At the r²SCAN level, a Sb substitutional on Ge (Sb$_{\mathrm{Ge}}$) (site 1 of 2) in GeSi$_2$N$_4$ [#6] (on 1 of 4 sublattice sites) shows a calculated widest gap near the Fermi level of 1.746 eV and a calculated gap between filled and empty levels of 0.788 eV.
At the MS2 level, a Se substitutional on As (Se$_{\mathrm{As}}$) (site 2 of 3) in ordered CaBe$_2$As$_{1.5}$P$_{0.5}$ [#1] (on 1 of 15 sublattice sites) shows a calculated widest gap near the Fermi level of 1.000 eV and a calculated gap between filled and empty levels of 0.000 eV.